According to r2SCAN + Landauer transport, the asymmetric 40.5° grain boundary (5 -14 3)/(-5 -13 6) (Σ23) in CsCl-type NiAl (remark: this method missed its lab check on pure metals' clean boundaries) has a Sharvin-corrected specific resistance of 0.794 fΩ m², a mean electron reflection probability for incidence from the (5 -14 3) grain of 44.1 %, a mean electron reflection probability for incidence from the (-5 -13 6) grain of 45.4 % and a conductance per area from the Landauer formula of 0.5642 ×10¹⁵ S/m².
At the PBEsol level, a Ru-for-Ga substitution (Ru_Ga) in gallium mononitride (net charge +1 e) (remark: from a small supercell, whose images affect the defect strongly) shows an on-site spring constant k_min of ruthenium in the most compliant direction of 17.4 eV/Å², a Ru self-force constant in the principal direction of intermediate stiffness of 20.5 eV/Å² and a maximum principal value of the onsite force-constant tensor Φii of the ruthenium atom of 20.5 eV/Å².
At the HSE06 level, an interstitial O2 molecule in amorphous Ga-Zn oxide (Ga:Zn = 2:1) (at a site beside a void where it rests at charge 0 as a triplet O2 molecule, with O bonded to Zn at 2.34 Å, Zn at 2.48 Å, and O bonded to Zn at 2.37 Å, Fermi level at the conduction band minimum, against O2 gas) (remark: a learned potential made the glass; not checked against measurements, and a related check on crystals missed; without dispersion; one site in one model; includes a lasting rearrangement of the glass) shows a formation energy in charge state 0 of 1.15 eV, a formation energy in charge state -1 of -0.46 eV and a formation energy in charge state -2 of -1.21 eV.
At the LAK on r2SCAN geometries level, an O atom (bonded to 3 In at 2.00 to 2.10 Å) in indium gallium oxide (amorphous, 3 In per 1 Ga) (defect-free quenched configuration #2) (remark: such values missed their lab check; a learned potential made the glass) shows a ¹⁷O quadrupole coupling constant (C_Q) of 4.19 MHz.
At the detailed balance with unit sticking on optB88-vdW//rev-vdW-DF2 level, BCl3 adsorbed on Ru(0001) (remark: the same calculation in rev-vdW-DF2 missed its lab check on binding energies) shows a log₁₀ of the desorption rate coefficient in s⁻¹ at 200 °C of 0.3, a log₁₀ of the desorption rate coefficient in s⁻¹ at 300 °C of 3.0 and a log₁₀ of the desorption rate coefficient in s⁻¹ at 400 °C of 4.9.
At the r2SCAN+rVV10 level, a gain peak (mostly the O-H stretch of OH bonded to two Zr) in the infrared difference spectrum (after less before, reacting groups only, field normal to the surface, 20 cm-1 line width) of the step O-H* + MoO2Cl2 → O-MoO2Cl* + HCl on ZrO2(-111) (monoclinic, hydroxylated, 4.5 bridging OH/nm²) (1.3 nm² surface cell) (remark: not checked against measurements; the product may have lower forms) shows an IR intensity gained per cell (single-line equivalent at equal height) of 19 km/mol.
According to HISS, Mg on Hf's site in HfZrO4 (space group Pc) (net spin 1 μB at charge -1 and 0 μB at charge -2) (remark: one charge is never the lowest (negative U); such barriers missed their lab check, and real ones can be far lower) has a classical electron trapping barrier from configuration-coordinate potential energy curves, defect charge -1 before capture of 2.01 eV and a Marcus barrier for conduction-band electron capture by the -1 charge state of 1.74 eV.
According to LAK on r2SCAN geometries, an O atom (bonded to 2 In and 1 Ga; 2.71 Å from the defect) at an O vacancy holding two H (charge 0; as two H on metals; the missing O was bonded to 2 In and 1 Ga; nearest metals In at 1.8 Å, Ga at 2.1 Å, In at 2.4 Å, Ga at 3.1 Å and Zn at 3.4 Å) in amorphous phase of In-Ga-Zn-O with 3:1:2 cation stoichiometry (remark: such values missed their lab check; a learned potential made the glass; includes a lasting rearrangement of the glass) has a ¹⁷O quadrupole coupling constant (C_Q) of 5.09 MHz.
At the r2SCAN+rVV10 level, the etch step (*N)SiF3 + H(g) → *N• + SiHF3(g) (H• breaking the last Si-N back bond, from the Si side; once the site has reacted with 2 HF) on F/NH-terminated a-Si3N4 (4.3 F/nm², 4.3 NH/nm²) (at a site with one Si that starts bonded to F at 1.57, F at 1.58, F at 1.58 and N at 1.67 Å, whose 1.67 Å bond breaks, 1.16 nm² cell) (remark: one patch of a glass that a learned potential made; one site of one small amorphous model; the surface is metastable, as it has a lower form) shows an energy of the highest occupied state of the initial slab, referenced to vacuum of -6.19 eV and a vacuum-aligned LUMO level of the starting slab of -1.97 eV.
According to r2SCAN, an O atom (bonded to 2 In, 1 Ga and 1 Zn at 1.88 to 2.24 Å) in amorphous phase of In-Ga-Zn-O with 4:2:3 cation stoichiometry (defect-free quenched configuration #6) (remark: such values missed their lab check; a learned potential made the glass) has a ¹⁷O quadrupole coupling constant (C_Q) of 2.55 MHz and an electric-field-gradient (EFG) asymmetry η of 0.79.
According to PBE0-D3(BJ) on r2SCAN+rVV10 geometries, the reaction Si-O + HF → Si-F + H-O of one molecule with one Si-O bond in organosilicate glass (SiCOH) with two methyl groups to three Si (modelled as Si27C18O45H54) (mean over 3 typical bonds) (remark: barely checked against measurements; the glass is a bond-switching model; probably about 0.2 eV too low, to judge by coupled cluster on molecules) has a relative TS energy ΔETS (w.r.t. the gas-phase reactant and guest-free glass) of 1.07 eV and an activation energy relative to the molecule's lowest-energy state next to the bond of 1.19 eV.
According to LDA, ZrO2:Ti (Pca2₁, Ti on 6.25% of cation sites) ((001) film, -2% biaxial strain, Zr30Ti2O64 SQS cell, single domain, axis 1 = long axis, axis 3 ∥ P (fluorite reference)) (remark: not checked against measurements) has an elastic stiffness coefficient c11 (Voigt notation) of 458 GPa, an elastic stiffness coefficient c22 (Voigt notation) of 396 GPa, an elastic stiffness coefficient c33 (Voigt notation) of 406 GPa, an elastic stiffness coefficient c23 (Voigt notation) of 151 GPa, an elastic stiffness coefficient c13 (Voigt notation) of 148 GPa and an elastic stiffness coefficient c12 (Voigt notation) of 209 GPa.